Calculated properties

Compound & Symmetry & System & Method & Remark & Result \\
\hline
cubic ZnSe & - & Sb at the Se position, defects of charge -1 at 1×10²⁰ cm⁻³, 300 K, single-mode relaxation time approximation, no scattering by free electrons or holes & r²SCAN + T-matrix and Boltzmann transport & this method missed its lab check on dopants that give free carriers; the defect's scattering is probably a little low; the change in the bonds probably reaches beyond the atoms calculated & phonon frequency at 50% thermal conductivity accumulation 1.3 THz; phonon mean free path ℓ at which the normalised accumulated κ is 50% 110 nm \\
bare (111) surface of cubic bixbyite In$_2$O$_3$ & - & etch step CF3I(g) → CF3 (on 1 O) + I (on 3 In) (CF3I breaking its C-I bond), 1.78 nm² surface cell & transition-state theory on HSE06-D3(BJ)//r²SCAN+rVV10 & not checked against measurements & log10 of the forward rate per vacant site (s⁻¹) from the gas at a reactant partial pressure of 1 Torr and 250 °C -6.1; log10 of the forward rate per vacant site (s⁻¹) from the gas at a reactant partial pressure of 1 Torr and 600 °C -2.9; common logarithm of the rate coefficient in s⁻¹ for crossing the barrier from the adsorbed state at 25 °C -13.9; common logarithm of the rate coefficient in s⁻¹ for crossing the barrier from the adsorbed state at 250 °C -2.5; common logarithm of the rate coefficient in s⁻¹ for crossing the barrier from the adsorbed state at 600 °C 3.6 \\
W(110), with half a layer of O in threefold hollows (2×1) & - & Ru atom (in O2Ru; bonded to 2 O, and to 3 W of the surface) of reacted RuO4 (split into O2Ru (on W) and 2 × O (on W)), coverage 0.88 per nm² & r²SCAN ΔSCF on r²SCAN+rVV10 geometries & not checked against measurements; other products may be lower; less sure for a transition metal in a compound & XPS chemical shift of Ru 3d5/2 vs. Ru bonded to 4 O in RuO$_4$(g) (adsorbate-free surface work function added) -11.46 eV; ruthenium 3d5/2 chemical shift (initial-state part, relative to ruthenium bonded to 4 O in RuO$_4$ vapour, after adding the work function of the surface without adsorbates) -7.23 eV; final-state (FS) term of the Ru 3d5/2 CLS (ref. Ru bound to 4 O in RuO$_4$ gas, adsorbate-free surface WF added) -4.23 eV \\
interstitial H near the interfaces of the HfO$_2$/SiO$_2$/Si(110) structure & - & 1.8 Å into the amorphous SiO2 from interface 1, the upper (110) face of Si against SiO2, bonded to 1 O at charge +1, bonded to 1 Hf + 1 Si at charge -1, Fermi level at the VBM of Si, against H2 molecules & HISS & one site in one model; its depth differs with its charge; not checked against measurements & formation energy (q = -1) 1.83 eV \\
amorphous indium gallium zinc oxide with an atomic ratio of In:Ga:Zn = 1:2:1 & - & In atom (bonded to 5 O and 1 H; to 6 O without the defect; 1.86 Å from the defect) at an O vacancy holding two H (charge 0; as two H on metals; the missing O was bonded to 2 In, 1 Ga and 1 Zn; nearest metals Zn at 2.1 Å, In at 2.2 Å, Ga at 2.3 Å, In at 2.4 Å and In at 3.3 Å) & r2SCAN & not checked against measurements; a learned potential made the glass; with the core hole its sign may differ & initial-state In 1s binding energy relative to the average for indium in the defect-free film 0.09 eV; change in the atom's initial-state In 1s binding energy on introducing the defect 0.41 eV \\
($\bar{1}$11) facet of monoclinic HfO$_2$ hydroxylated to 2.3 terminal and 2.3 bridging OH sites per nm² & - & band of the antisymmetric Hf-O stretch of O bonded to two Hf (mixed with the bend of OH bonded to two Hf; one mode per cell) at the reacting site after the step O-H* + HfCp2Cl2 → O-Hf(C5H5)2Cl* + HCl, cell area 1.3 nm² & PBEsol & such values missed their lab check in r2SCAN+rVV10; the product may have lower forms & band position (harmonic approximation) 725 cm⁻¹ \\
BF3 adsorbed on Si0.5Ge0.5(100), with OH on each dimer's Si and H on its Ge, on alternate sides of the row & - & coverage 0.82 per nm², intact & r²SCAN+rVV10 & one random arrangement of the alloy & shortest B(adsorbate)-O(surface) bond length 1.61 angstrom; largest B-F bond length change, adsorbed minus free molecule 0.071 angstrom \\
interstitial H in amorphous In-Hf-Zn oxide (In:Hf:Zn = 3:1:2) & - & mean over samples & HSE06 + transition-state theory with r²SCAN prefactors & a learned potential made the glass; the activation energy is too high, to judge by measurements on In-Ga-Zn oxides & lg(D / cm² s⁻¹) at 100 °C for q = +1 -18.7; lg(D / cm² s⁻¹) at 200 °C for q = +1 -15.0; lg(D / cm² s⁻¹) at 300 °C for q = +1 -12.7; lg(D / cm² s⁻¹) at 400 °C for q = +1 -11.1 \\
reaction SiHC(CH3)(NCH3)2* → Me-amd* + SiH* on Ni(111) & - & Me-amd: N,N'-dimethylacetamidinate & RPBE//rev-vdW-DF2 & not checked against measurements & reaction energy for separately adsorbed reactants and products -1.81 eV \\
gaseous GaCl2(hfac) & - & name: dichloro(hexafluoroacetylacetonato)gallium & binary-encounter-Bethe (BEB) theory on G0W0 levels//ωB97X-D3(BJ) & not checked against measurements & Maxwellian EII rate coefficient at kT_e = 2 eV 2.4e-16 m³/s; Maxwellian EII rate coefficient at kT_e = 3 eV 2.5e-15 m³/s; Maxwellian EII rate coefficient at kT_e = 5 eV 2.1e-14 m³/s; Maxwellian EII rate coefficient at kT_e = 10 eV 1.3e-13 m³/s \\
Si$_2$N$_2$O & Cmc2$_1$, No. 36 & Mn at the Si position, charge -1, spin 2, about C1 symmetry, nucleus: Si with 1 O at 1.64 Å and 3 N at 1.68 to 1.74 Å, 3.16 Å from the atom with the most spin & r²SCAN on HSE06 geometries & the isotropic part lacks core polarization & ²⁹Si isotropic hyperfine coupling constant -4.99 MHz; ²⁹Si dipolar hyperfine coupling T (A∥ = a$_{iso}$ + 2T) -0.59 MHz \\
complex of one oxygen vacancy and 2 hydrogen atoms near the interface of Al$_2$O$_3$ on GaN(0001) & - & interface 1 between GaN (Ga face, (0001)) and amorphous Al$_2$O$_3$, 2.7 Å into the Al$_2$O$_3$ & HSE06 & one site in one model; a metastable level; the passivant doesn't stay bonded at the defect; includes a wider rearrangement of the stack; the defect moves or rebonds away from this site; this method missed its lab check & Fermi level position above the GaN VBM where the stable charge state changes between +4 and +3 2.48 eV \\
V_W near the a-HfO$_2$/1L-WS$_2$ interface & - & 3.1 Å into the monolayer WS2 from interface 2, at a site bonded to 6 S, Fermi level at the VBM of monolayer WS2, against bcc W & HISS & one site in one model; not converged with the cell's size; a broken-symmetry spin state; a hybrid's energy for a metal is a doubtful reference; not checked against measurements & formation energy (q = +4) 6.25 eV \\
(Ba, Ta):ZrO$_2$, antipolar orthorhombic Pbca, Ba/(all cations) = 3.12%, Ta/(all cations) = 6.25% & - & zero pressure, one Zr$_{29}$Ta$_2$BaO$_{64}$ SQS & PBEsol & not checked against measurements & smallest of the three pseudocubic lattice parameters 5.036 angstrom; length of the middle pseudocubic axis 5.089 angstrom; long-axis lattice parameter of the pseudocubic cell 5.260 angstrom \\
4H-SiC & P6$_3$mc, No. 186 & Ir at the Si position, 4H polytype, charge -2, spin 3/2, on the hexagonal site of Si, about C3v symmetry, nucleus: C with 3 Si at 1.82 to 1.83 Å and 1 Ir at 2.08 Å, 2.08 Å from the atom with the most spin & HSE06 & - & isotropic HFCC for ¹³C 3.60 MHz; ¹³C anisotropic hyperfine parameter b (A∥ = a + 2b) 2.60 MHz; local spin population from Voronoi analysis 0.148 electrons; integrated s spin density inside the atomic PAW sphere 0.003 electrons; l = 1 component of the spin population in the atom's PAW sphere 0.044 electrons \\
clean Co(0001) surface & - & surface Co atom (bonded to 9 Co, and to O of the adsorbate; 0.1 Å above the adsorbate-free surface's top heavy atom; one of 2 alike) beside intact adsorbed acetone, surface concentration Γ = 1.19 nm⁻² & r²SCAN ΔSCF on r²SCAN+rVV10 geometries & its calibration, in a metal, may not carry over; about the mean of a spin-split line & Co 2p3/2 binding energy (referenced to the Fermi level, calibrated to one measured line) 778.35 eV \\
zinc-blende GaAs & F$\bar{4}$3m, No. 216 & O at the As position complexed with N at the As position, charge 0, spin 1/2, about Cs symmetry, nucleus: As with 4 Ga at 2.45 to 2.46 Å, 6.28 Å from the atom with the most spin, mean of 2 alike & DD-PBE0 on HSE06 geometries & this charge is never the stable one; rough, as it's sensitive to the k-mesh & ⁷⁵As nuclear quadrupole coupling constant -6.90 MHz \\
reaction ZrHCpCl2* → ZrCpCl2* + H* on Al-terminated D023-ZrAl3(110) & - & - & rev-vdW-DF2 & this method puts whole depositions too far uphill & reaction energy for separately adsorbed reactants and products 0.18 eV \\
CH$_3$CHNCH$_3$ on the Al/Cu-terminated (101) facet of the θ phase of CuAl$_2$ & - & - & rev-vdW-DF2 & this method missed its lab check on binding energies & ΔG$_{ads}$ (harmonic approximation, 200 °C, 10 Pa) 0.06 eV; ΔG$_{ads}$ (harmonic approximation, 300 °C, 10 Pa) 0.35 eV; ΔG$_{ads}$ (harmonic approximation, 400 °C, 10 Pa) 0.63 eV \\
bare Au(111) surface & - & ordered monolayer of the phosphonic acid C6H2F5O3P (R-PO(OH)2 → RPO3H* + ½ H2, R = pentafluorophenyl), grafting density 3.43 molecules/nm², 2 per simulation cell & BEEF-vdW on rev-vdW-DF2 geometries & not checked against measurements; without the herringbone reconstruction & energy of reaction per attached molecule starting from the unfunctionalised substrate and the gas (negative if downhill) -0.32 eV; substrate workfunction (WF) before SAM deposition 5.37 eV \\
fluorite CeO$_2$ & - & Ni in an interstitial position & r2SCAN & a lower state may be missing; this charge state isn't settled & m$_{loc}$(Ni), q = +2, PAW-sphere projection 1.49 Bohr magnetons; m$_{loc}$(Ni), q = +1, PAW-sphere projection 0.87 Bohr magnetons \\
H$_2$O* dissociation to OH* and H* on the Ir(111) surface with 1.9 preadsorbed EtCp ligands per nm² & - & surface cell area 1.61 nm² & harmonic transition-state theory on r²SCAN+rVV10//rev-vdW-DF2 & the same calculation in rev-vdW-DF2 missed its lab check on clean surfaces' barriers & log10 k$_{fwd}$ (s⁻¹) at 200 °C 5.5; log10 k$_{fwd}$ (s⁻¹) at 300 °C 6.4; log10 k$_{fwd}$ (s⁻¹) at 400 °C 7.1; log10 of the backward rate constant in site⁻¹ s⁻¹ at 300 °C and unit coverages 8.5; log10(reaction probability per collision from the gas) at 300 °C, site blocking by the layer ignored -3.2 \\
C segregated at the Σ5 (310)[001] symmetric tilt grain boundary in bcc Ta & - & area per solute atom of 1.04 nm² & r2SCAN & only its sign was checked against measurements; the host has moments that may be an artifact; the cut leaves faces that lie above the crystal's plain ones & Rice-Wang embrittlement energy per solute atom, signed negative for embrittlers and positive for cohesion enhancers, solute at its lowest-energy site on either fracture surface 0.23 eV; ΔW$_{sep}$ (solute at its lowest-energy fracture-surface site) 0.04 J m⁻² \\
a-SiO$_2$, 1.4 free OH per square nanometre & - & reaction Si(SCH3)2* + CH3SH(g) → Si(SCH3)3* + H* (on O) at a top Si atom (originally bonded to 4 O), 1.45 nm² surface cell & HSE06-D3(BJ)//r²SCAN+rVV10 & not checked against measurements; a state is an ion pair, not a neutral adsorbed molecule; a state may be metastable; another Si also takes a fifth neighbour, which the equation doesn't show; one patch of a glass that a learned potential made; the site is in a strained three-membered ring; the surface is metastable, as it has a lower form & ligand-uptake reaction energy -0.53 eV \\